Computed values

Task: estimate the TM result for a freestanding sheet of monoclinic Zr3S2Se4 (space group C2/m) (number of layers: 2).
Answer: CBM depth below vacuum 5.18 eV

Task: estimate the DFT (PBEsol) result for the (11-20) surface of BeCd3S2Te2 (space group R3m) (4.2 Å film).
Answer: CBM depth below vacuum 3.52 eV